{"formula": "hexagonal ytterbium copper germanide (YbCuGe)", "sg": "P63/mmc, #194", "xc": "r2SCAN", "bulk resistivity times mean free path along the axis where the product is largest [×10⁻¹⁶ Ω m²]": 16.8}
{"formula": "monoclinic Cr5Te2Se6", "sg": "C2/m, #12", "xc": "r2SCAN", "atomic volume [Å^3/atom]": 21.5}
{"formula": "tetragonal ZrVRh6 intermetallic", "sg": "P4/mmm, #123", "xc": "r2SCAN", "atomic volume [Å^3/atom]": 14.3}
{"formula": "monoclinic lanthanum ruthenium silicide (La3RuSi3)", "sg": "C2/m, #12", "xc": "r2SCAN", "net magnetization [μ_B/atom]": 0.00}
{"formula": "rhombohedral CaZn17Al intermetallic", "sg": "R3m, #160", "xc": "r2SCAN", "atomic volume [Å^3/atom]": 15.6}
{"formula": "Cs2Pb2Cl5F", "sg": "Amm2", "xc": "HSE06", "calculated E_g (direct) [eV]": 3.27, "calculated energy gap including spin-orbit interaction [eV]": 2.15, "calculated smallest direct gap including spin–orbit coupling (SOC) [eV]": 2.17}
{"formula": "monoclinic Sc4FeIr intermetallic", "sg": "C2/c, #15", "xc": "r2SCAN", "Sc-3d N(E_F) per eV per Sc atom": 0.71, "Fe-3d N(E_F) per eV per Fe atom": 0.72, "Ir-5d N(E_F) per eV per Ir atom": 0.24}
{"formula": "tetragonal barium strontium titanium oxide (BaSr3Ti4O12)", "sg": "I4mm, #107", "xc": "r2SCAN", "principal component of the electric field gradient at the barium site [×10²¹ V/m²]": -0.68, "EFG asymmetry (Ba)": 0.00, "Ba NQCC (absolute value) [MHz]": 3.85, "Ba NQR frequency ν_NQR (highest line) [MHz]": 1.93, "principal component of the electric field gradient at the titanium site [×10²¹ V/m²]": 0.79, "EFG asymmetry (Ti)": 0.45}